gaseous GaMe3(PH3), name: trimethyl(phosphine)gallium | ωB97X-D3(BJ) | Hirshfeld partial charge on gallium: 0.37 e | Hirshfeld charge q(CH3) of each methyl ligand: -0.20 e | net charge on coordinated phosphine from Hirshfeld population analysis: 0.24 e
gaseous GaH2(NMe2)⁺, doublet, cation of: (dimethylamido)dihydridogallium | ωB97X-D3(BJ) | Hirshfeld partial charge on gallium: 0.65 e | charge from Hirshfeld population analysis on each terminal H bound to the central Ga: -0.06 e | Hirshfeld partial charge of the N(CH3)2 ligand: 0.47 e | Ga Hirshfeld spin population: 0.04 | spin population (Hirshfeld) of each terminal hydrogen attached to the central gallium: 0 | Hirshfeld spin on the dimethylamide ligand: 0.96
gaseous Ga(acac)2⁺, singlet, cation of: bis(acetylacetonato)gallium | ωB97X-D3(BJ) | Hirshfeld partial charge on gallium: 0.70 e | Hirshfeld charge on each acetylacetonato ligand: 0.15 e
gaseous Ga(CH2SiMe3)Cl2, name: dichloro(trimethylsilylmethyl)gallium | ωB97X-D3(BJ) | Hirshfeld partial charge on gallium: 0.49 e | Hirshfeld charge on the trimethylsilylmethyl ligand: -0.04 e | Hirshfeld (stockholder) charge of each Cl atom: -0.23 e
gaseous GaMe2Br, name: bromodimethylgallium | ωB97X-D3(BJ) | Hirshfeld partial charge on gallium: 0.51 e | Hirshfeld charge q(CH3) of each methyl ligand: -0.13 e | Hirshfeld partial charge on bromine: -0.25 e
gaseous GaMe2(PH3)⁺, singlet, cation of: dimethyl(phosphine)gallium | ωB97X-D3(BJ) | Hirshfeld partial charge on gallium: 0.61 e | Hirshfeld charge q(CH3) of each methyl ligand: -0.03 e | net charge on coordinated phosphine from Hirshfeld population analysis: 0.44 e
gaseous GaMe3(CO)⁻, doublet, anion of: carbonyltrimethylgallium | ωB97X-D3(BJ) | Hirshfeld partial charge on gallium: 0.36 e | Hirshfeld charge q(CH3) of each methyl ligand: -0.31 e | carbonyl ligand Hirshfeld charge q(CO): -0.44 e | Ga Hirshfeld spin population: 0.14 | unpaired spin population on each methyl ligand from Hirshfeld analysis: 0.03 | Hirshfeld spin population on the carbonyl ligand: 0.81
gaseous Ga(OMe)3⁻, doublet, anion of: trimethoxogallium | ωB97X-D3(BJ) | Hirshfeld partial charge on gallium: 0.27 e | Hirshfeld partial charge of each methoxide ligand: -0.42 e | Ga Hirshfeld spin population: 0.70 | Hirshfeld spin on each OCH3 ligand: 0.1
gaseous GaMeF, name: fluoro(methyl)gallium | ωB97X-D3(BJ) | Hirshfeld partial charge on gallium: 0.43 e | charge on the methyl ligand from Hirshfeld population analysis: -0.09 e | Hirshfeld partial charge on fluorine: -0.34 e | Ga Hirshfeld spin population: 0.70 | CH3 spin population (Hirshfeld): 0.23 | F Hirshfeld spin population: 0.07
gaseous GaH3(OH2), name: aquatrihydridogallium | ωB97X-D3(BJ) | Hirshfeld partial charge on gallium: 0.24 e | algebraically smallest Hirshfeld (stockholder) charge on one hydrogen atom bound solely to the central gallium: -0.16 e | max. Hirshfeld charge per terminal H on central Ga: -0.14 e | Hirshfeld charge on the aqua ligand: 0.22 e
gaseous GaCl(OH)⁻, singlet, anion of: chloro(hydroxo)gallium | ωB97X-D3(BJ) | Hirshfeld partial charge on gallium: -0.07 e | Hirshfeld partial charge on chlorine: -0.52 e | Hirshfeld charge on the OH ligand: -0.41 e
gaseous GaBr3(SMe2)⁺, doublet, cation of: tribromo(dimethyl sulfide)gallium | ωB97X-D3(BJ) | Hirshfeld partial charge on gallium: 0.36 e | lowest net atomic charge on Br from Hirshfeld population analysis: -0.08 e | max. Hirshfeld charge on one Br atom: 0.08 e | Hirshfeld charge on the dimethyl sulfide ligand: 0.54 e | Ga Hirshfeld spin population: 0.01 | lowest integrated spin density on a single Br atom (Hirshfeld partitioning): 0.00